Simulation summary

ScHfZr₆ (P6̄m2), neutral Zr vacancy (site 2 of 2), 24-atom cell by r2SCAN -> density of states N(E) averaged over approximately EF ± 0.4 eV 1.009 states/eV per atom
Zr2GaSb3 (P-4m2), neutral Zr-on-Sb antisite (9-fold site), 24-atom cell by r²SCAN+rVV10 -> density of states N(E) averaged over approximately EF ± 0.4 eV 0.492 states/eV per atom
Hf₄RhCu (P4/mmm), Ag replacing Cu, 1 in 4 by r2SCAN -> density of states N(E) averaged over approximately EF ± 0.4 eV 0.616 states/eV per atom
Ca₂SnBi₄ (I4/mmm), neutral Ca vacancy, 28-atom cell by HSE06 -> density of states N(E) averaged over approximately EF ± 0.4 eV 0.425 states/eV per atom
Y₃Ir₂Pd (C2/m) by TM -> density of states N(E) averaged over approximately EF ± 0.4 eV 0.459 states/eV per atom
V₃Cr₃Mn₂ (Pmmm), neutral vanadium vacancy (site 2 of 3), 32-atom cell by SCAN+rVV10 -> density of states N(E) averaged over approximately EF ± 0.4 eV 0.744 states/eV per atom
Y8SiSe3S4 (R-3m), I substituting for Se, 1 in 6 by r2SCAN -> density of states N(E) averaged over approximately EF ± 0.4 eV 0.360 states/eV per atom
Ba₂Au₄Ga₃Sn (P4̄m2), neutral Ga vacancy (4-fold site), 30-atom cell by PBEsol -> density of states N(E) averaged over approximately EF ± 0.4 eV 0.494 states/eV per atom
FePdPt₃ (Cm) by PBEsol -> density of states N(E) averaged over approximately EF ± 0.4 eV 1.155 states/eV per atom, spin polarization ratio near the Fermi energy -15.16 %, shear modulus (VRH average) 82.65 GPa, Hill-averaged Young's modulus 222.7 GPa, highest zone-center phonon frequency of the computed cell 199.0 cm-1, maximum local spin moment 3.149 μB
MgPt₁₂Ga₃ (P4/mmm), neutral Pt-on-Ga antisite (site 2 of 2), 32-atom cell by r²SCAN+SOC -> density of states N(E) averaged over approximately EF ± 0.4 eV 0.720 states/eV per atom
Hf5TiC6 (P-3m1), neutral B interstitial, 36-atom cell by HSE06 -> density of states N(E) averaged over approximately EF ± 0.4 eV 0.153 states/eV per atom
NbIr (P4/mmm), Rh replacing Nb, 12.5% Rh by r2SCAN -> density of states N(E) averaged over approximately EF ± 0.4 eV 0.746 states/eV per atom